Computed values

DFT (PBE) predicts that Ru_Mo in cubic Mo4GaS8 [F-43m] (1 of 8 replaced) has an electronic density of states near the Fermi level (within about 0.4 eV) of 0.257 states/eV per atom. DFT (PBEsol) gives cubic Ni2CuTe4 [Fd-3m] an electronic density of states near the Fermi level (within about 0.4 eV) of 0.633 states/eV per atom.